SrBO2(ClO2) (Cm, monoclinic) was studied in r²SCAN, where its mass density equals 2.96 g/cm^3, its energy relative to the most stable decomposition products equals 390 meV per atom and its E_coh equals 4.65 eV per atom. Within r²SCAN, Zr3Se4 (P63/m, hexagonal) is found to have a volume per atom of 25.5 Å³/atom. Cs2Sn2BrCl5 (P21/c, monoclinic) was studied in a fit to the RPA's screening (on r2SCAN's bands), where its screening wave vector equals 1.17 Å⁻¹. Within r²SCAN, Li3Pd3InGe5 (Pbam, orthorhombic) is found to have a lowest Drude plasma frequency in any crystal direction of 2.00 eV, an intraband plasma frequency maximised over crystal directions of 3.01 eV, an rms electron velocity at the Fermi level of 4.21 10⁵ m/s, a ρλ figure of merit of 33.8 10⁻¹⁶ Ω m², a product of bulk resistivity and mean free path along the most favourable axis of 28.0 10⁻¹⁶ Ω m² and a highest ρλ among the transport axes of 49.8 10⁻¹⁶ Ω m².